Computed values

Si(110), with one H on each top Si atom, etch step (*Si)(*SiH)2SiH + H2O(g) → (*SiH)2SiH(OH) + *SiH (H2O breaking the Si-Si back bond), 1.25 nm² cell
functional: rev-vdW-DF2//r2SCAN+rVV10
remark: r2SCAN+rVV10 missed its lab check on barriers
reaction barrier measured from the adsorbed initial state: 1.40 eV
barrier height relative to the separated reactants: 1.27 eV
Ea (reverse): 1.44 eV
overall reaction barrier, taken as the greatest climb from any state to one after it: 1.40 eV

H-covered 4H-SiC(0001), reaction SiH4(g) + H* → SiH3* + H2(g) (exchange with a surface group; the molecule's Si atom gives one of its own H atoms to the leaving group, and takes the surface's) at a surface Si atom, 0.98 nm² surface cell
functional: rev-vdW-DF2//r2SCAN+rVV10
remark: not checked against measurements; the saddle covers only part of the step
activation energy with respect to the adsorbed reactant: 2.25 eV
transition state energy with respect to the isolated reactants: 2.11 eV
energy barrier of the reverse surface reaction, from adsorbed products: 0.47 eV
overall activation energy, largest rise from any state to a later one, with desorption included: 2.25 eV

unpassivated AlN(10-10) surface, etch step *NH2 + *NH → *N + NH3(g) (NH3 forming from NH2 and a neighbouring NH; once the site has reacted with 3 HCl), 0.93 nm² surface cell
functional: HSE06-D3(BJ)//r2SCAN+rVV10
remark: not checked against measurements; the initial surface may have a lower form
activation energy Ea: 3.27 eV
transition-state energy relative to the adsorbed products: 0.38 eV

CH3-terminated a-SiO2 (a proxy for SiOCH, with Si-CH3 and OH coverages of 2.8 and 1.4 nm⁻², respectively) holding the species formed in O-H* + MoOCl4 → O-MoOCl3* + HCl, reaction MoOCl3* + H2 → MoHOCl2* + HCl, 1.45 nm² supercell
functional: r2SCAN+rVV10
remark: not checked against measurements; one patch of a glass that a learned potential made; the reference surface relaxed to a lower form; the slab may have a lower form
energy barrier with respect to the adsorbed state: 1.18 eV
TS energy relative to separated reactants: 1.11 eV
reaction energy with the products still adsorbed, referenced to the separated reactants: 0.62 eV
reaction energy to the fully separated products, referenced to the separated reactants: 0.85 eV
product desorption energy: 0.23 eV

non-crystalline Al2O3 with 7.2 surface OH groups per square nanometer, reaction C5H9O2* + H2 → tBuCOOH + H* at a full inhibitor layer of pivalic acid (bound by tBuCOOH + OH* → C5H9O2* + H2O; 3.6 per nm²), 1.11 nm² supercell
functional: r2SCAN+rVV10
remark: this method missed its lab check on layers' densities and losses; a higher saddle may lie on the way; one patch of a glass that a learned potential made; the slab has a lower form
energy barrier with respect to the adsorbed state: 1.18 eV
TS energy relative to separated reactants: 1.14 eV

β-Si3N4(0001) with 6.0 NH2 and 6.0 NH per nm², etch step (*N)2(*NH)Si(CH3) + HF(g) → (*N)2SiF(CH3)···*NH2 (HF adding across the Si-N back bond (to *NH)), 1.50 nm² cell
functional: RPBE//r2SCAN+rVV10
remark: r2SCAN+rVV10 missed its lab check on barriers; a higher saddle may lie on the way
reaction barrier measured from the adsorbed initial state: 1.71 eV
barrier height relative to the separated reactants: 1.27 eV
Ea (reverse): 0.19 eV

bare Pt(111) surface, reaction Mo(CO)6 → Mo(CO)5* + CO* (dissociative adsorption), 1.07 nm² surface cell
functional: RPBE//r2SCAN+rVV10
remark: r2SCAN+rVV10 missed its lab check on barriers; its electronic state is in doubt
activation energy with respect to the adsorbed reactant: 0.08 eV
transition state energy with respect to the isolated reactants: -0.13 eV
energy barrier of the reverse step: 0.85 eV

non-crystalline HfO2 with an areal fluorine density of 6.7 atoms nm⁻², reaction F* + SiMe3(NMe2) → NMe2* + SiMe3F (SiMe3(NMe2) = (dimethylamino)trimethylsilane), 1.19 nm² supercell
functional: optB88-vdW//r2SCAN+rVV10
remark: r2SCAN+rVV10 missed its lab check on barriers; one patch of a glass that a learned potential made; the slab has a lower form
energy barrier with respect to the adsorbed state: 1.58 eV
TS energy relative to separated reactants: 0.01 eV

pristine Mo(110), reaction Mo(NMe2)4 → Mo(NMe2)3* + NMe2* (Mo(NMe2)4 = tetrakis(dimethylamido)molybdenum) at a full inhibitor layer of aniline (bound by aniline → C6H6N* + ½ H2; 2.6 per nm²), less one molecule per cell,, 1.54 nm² supercell
functional: r2SCAN+rVV10
remark: not checked against measurements; an unconfirmed saddle; its electronic state is in doubt
energy barrier with respect to the adsorbed state: 1.04 eV

(110)-oriented germanium in which every top surface atom carries one H atom, etch step (*Ge)(*GeH)GeF2 + HF(g) → (*Ge)GeF3 + *GeH2 (HF breaking the Ge-Ge chain bond; once the site has reacted with 1 HF), 1.36 nm² surface cell
functional: r2SCAN+rVV10
remark: this method missed its lab check on barriers
reaction barrier measured from the adsorbed initial state: 1.52 eV
barrier height relative to the separated reactants: 1.14 eV
Ea (reverse): 1.13 eV

pristine Cu(111), reaction C2H5O* + H2O → EtOH + OH* at a full inhibitor layer of ethanol (bound by EtOH → C2H5O* + ½ H2; 4.7 per nm²), 1.48 nm² supercell
functional: rev-vdW-DF2//r2SCAN+rVV10
remark: r2SCAN+rVV10 missed its lab check on layers' densities and losses; includes a rearrangement of the surface
energy barrier with respect to the adsorbed state: 0.32 eV

MgCl2(10-14), ligand transfer Cl* + Hhfac → hfac* + HCl, which hands hfac to a top Mg atom (originally bonded to 5 Cl), 1.56 nm² cell
functional: r2SCAN+rVV10
remark: this method missed its lab check on barriers; a higher saddle may lie on the way; a lower path may exist; the barrier may be largely the molecule's release from another site; the saddle may be that of another motion
reaction barrier with respect to the adsorbed reactant: 0.79 eV
TS energy relative to separated reactants: -0.09 eV
transition-state energy relative to the adsorbed products: 0.14 eV
overall energy barrier, desorption included (largest energy rise from any state to any later state): 0.89 eV

hydroxylated ZrO2(-111) in the monoclinic phase, with 4.5 bridging OH/nm², reaction C6H6N* + H2 → aniline + H* at a full inhibitor layer of aniline (bound by aniline + OH* → C6H6N* + H2O; 2.3 per nm²), 1.33 nm² supercell
functional: ωB97M-V//r2SCAN+rVV10
remark: r2SCAN+rVV10 missed its lab check on layers' densities and losses
energy barrier with respect to the adsorbed state: 1.02 eV
TS energy relative to separated reactants: 0.93 eV
reaction energy with the products still adsorbed, referenced to the separated reactants: 0.54 eV
reaction energy to the fully separated products, referenced to the separated reactants: 1.80 eV
product desorption energy: 1.27 eV

amorphous SiOCN with 11% H (modelled as Si40O40N18C10H14), reaction Si-C + NH3 → Si-NH2 + H-C of one molecule with one Si-C bond, at one 1.84 Å bond picked as typical, with the attacked Si bonded to 1 O and 3 C, and the leaving C to 2 H and 2 Si at angles of 105°, 109° and 114° to the bond
functional: r2SCAN+rVV10
remark: barely checked against measurements; the glass is a bond-switching model; other bonds change too; probably about 0.2 eV too low, to judge by coupled cluster on molecules; includes the molecule's move from another atom, where it may react more easily
transition-state energy above the molecule's lowest state beside the bond: 3.15 eV

H-covered Si(001)-2×1, with one Ga atom in the nearest like top site that isn't bonded to the site, reaction H* + H* → H2(g) (recombinative desorption) at the two atoms of one dimer (Si-H and Si-H), no H on Ga, 2.36 nm² cell
functional: HSE06-D3(BJ)//r2SCAN+rVV10
remark: r2SCAN+rVV10 missed its lab check on barriers
reaction barrier: 2.63 eV
energy barrier of the reverse surface reaction, from adsorbed products: 0.56 eV

pristine (100) surface of TiN, reaction ZnEt2 → C4H9Zn* + H* (by C-H scission, on the surface's metal atoms; ZnEt2 = diethylzinc), 1.16 nm² supercell
functional: rev-vdW-DF2//r2SCAN+rVV10
remark: r2SCAN+rVV10 missed its lab check on barriers
energy barrier with respect to the adsorbed state: 1.77 eV
TS energy relative to separated reactants: 0.86 eV

OH-terminated a-MoO3 (4.1 OH/nm²) as a model for molybdenum native oxide, reaction O-H* + HfI4 → O-HfI3* + HI, 1.46 nm² supercell
functional: r2SCAN+rVV10
remark: this method missed its lab check on barriers; includes a rearrangement of the surface; one patch of a glass that a learned potential made
energy barrier with respect to the adsorbed state: 0.84 eV

H-passivated Si0.5Ge0.5(001)-2×1, except at the reaction site, reaction Cl* + H* → HCl(g) (recombinative desorption) at neighbouring atoms of two dimers in one row (Si-Cl and Si-H), 2.46 nm² surface cell
functional: HSE06-D3(BJ)//r2SCAN+rVV10
remark: r2SCAN+rVV10 missed its lab check on barriers; one random arrangement of the alloy
reaction barrier: 2.99 eV
energy barrier of the reverse surface reaction, from adsorbed products: 0.10 eV
overall activation energy, largest rise from any state to a later one, with desorption included: 3.19 eV